Simulation summary

gaseous BiS, name: bismuth monosulfide by binary-encounter-Bethe (BEB) theory on G0W0 levels//ωB97X-D3(BJ) (remark: not checked against measurements) => total electron ionization cross section at 50 eV 9.94 Å², total electron ionization cross section at 70 eV 9.56 Å², total electron ionization cross section at 100 eV 8.57 Å², total electron ionization cross section at 200 eV 6.07 Å², total electron ionization cross section at 500 eV 3.26 Å², total electron ionization cross section at 1000 eV 1.91 Å²